{"formula": "trigonal La6Al2GeS14", "sg": "P3, trigonal", "xc": "DFT-r2SCAN", "maximum polar LO phonon wavenumber [cm⁻¹]": 495}
{"formula": "orthorhombic CaAg2GeSe4", "sg": "I222, orthorhombic", "xc": "r²SCAN with spin–orbit coupling", "remark": "The undoped crystal's own electrons and holes change the coefficient by 10 μV/K or more up to 10¹⁸ per cm³ at 300 K, up to 10¹⁹ at 600 K and up to 10¹⁹ at 900 K, and the second set's often at heavier doping and lower temperature too. Those values hang on the gap, and on giving electrons and holes the same relaxation time. r2SCAN usually makes a gap too narrow. HSE06 gives these bands a gap of 0.63 eV", "intrinsic c-axis thermopower at 300 K [uV/K]": 121, "intrinsic c-axis thermopower at 600 K [uV/K]": 91, "intrinsic c-axis thermopower at 900 K [uV/K]": 84}